Simulation summary

| formula | case | theory | B-N distance to the leaving ligand in the reactant [Å] | total Wiberg-Mayer bond order to the leaving ligand | relaxed force constant of the bond that breaks [N/m] | Bader charge on the leaving ligand in the reactant [e] | electronic dissociation energy to unrelaxed fragments [kJ/mol] |
|---|---|---|---|---|---|---|---|
| gas-phase reaction BCl2(NEt2) → BCl2 + NEt2 | - | PBE0-D3(BJ) | 1.385 | 1.33 | 673 | -0.67 | 547 |
| the gas-phase reaction BCl3(NCMe) → BCl3 + MeCN | NCMe: acetonitrile | PBE0-D3(BJ) | 1.577 | 0.71 | 182 | 0.02 | 142 |
| gas-phase reaction BCl2(NHMe) → BCl2 + NHMe | - | PBE0-D3(BJ) | 1.383 | 1.33 | 687 | -0.68 | 562 |
| gas-phase reaction BMe3(NCMe) → BMe3 + MeCN | NCMe: acetonitrile | PBE0-D3(BJ) | 1.594 | 0.73 | 132 | -0.03 | 104 |
| the gas-phase reaction B(NMe2)(OH)2 → B(OH)2 + NMe2 | - | PBE0-D3(BJ) | 1.414 | 1.14 | 601 | -0.73 | 498 |
| gas-phase reaction BMe2(NHEt) → BMe2 + NHEt | - | PBE0-D3(BJ) | 1.399 | 1.37 | 631 | -0.72 | 566 |
| gas-phase reaction BCl2(NHEt) → BCl2 + NHEt | - | PBE0-D3(BJ) | 1.383 | 1.34 | 687 | -0.68 | 567 |
| the gas-phase reaction B(NMe2)2(OH) → B(NMe2)(OH) + NMe2 | - | PBE0-D3(BJ) | 1.432 | 1.11 | 537 | -0.75 | 473 |
| the gas-phase reaction BCl(NMe2)2 → BCl(NMe2) + NMe2 | - | PBE0-D3(BJ) | 1.413 | 1.20 | 583 | -0.72 | 486 |
| gas-phase reaction BMe2(NSi2H6) → BMe2 + NSi2H6 | NSi2H6: disilylamido | PBE0-D3(BJ) | 1.434 | 1.25 | 512 | -0.74 | 583 |
| gas-phase reaction BH2(NEt2) → BH2 + NEt2 | - | PBE0-D3(BJ) | 1.384 | 1.46 | 687 | -0.68 | 578 |
| gas-phase reaction BMe(NMe2)2 → BMe(NMe2) + NMe2 | - | PBE0-D3(BJ) | 1.430 | 1.18 | 534 | -0.74 | 476 |
| gas-phase reaction BH2(NH2) → BH2 + NH2 | - | PBE0-D3(BJ) | 1.385 | 1.49 | 692 | -0.71 | 622 |
| the gas-phase reaction BMe3(NMe3) → BMe3 + NMe3 | - | PBE0-D3(BJ) | 1.724 | 0.63 | 111 | 0.08 | 178 |
| gas-phase reaction BMe2(NMe2) → BMe2 + NMe2 | - | PBE0-D3(BJ) | 1.405 | 1.34 | 615 | -0.71 | 531 |
| gas-phase reaction BF3(NH3) → BF3 + NH3 | - | PBE0-D3(BJ) | 1.670 | 0.59 | 146 | 0.12 | 198 |